First-principles data

crystal & space group & functional & result \\
\hline
Pd8SiAs2 & No. 12 & DFT-r2SCAN & shear modulus 28.7 GPa; Young's modulus 81.3 GPa; Poisson ratio 0.42; density 10.3 g/cm³; hydrostatic bulk modulus 162 GPa; universal anisotropy index 1.4 \\
PdCuZn2 & No. 123 & DFT-r2SCAN & energy of formation -0.3 eV/atom \\
CdCoTeO6 & No. 163 & r²SCAN+U & nearest neighbours (Co–O) 1.88 Å; nearest neighbours (Te–O) 1.93 Å; nearest neighbours (Cd–O) 2.30 Å \\
NbIrZn & No. 189 & DFT-r2SCAN & mean Bader basin volume (Nb) 13.4 Å³; mean Bader basin volume (Ir) 20.0 Å³; mean Bader basin volume (Zn) 12.3 Å³ \\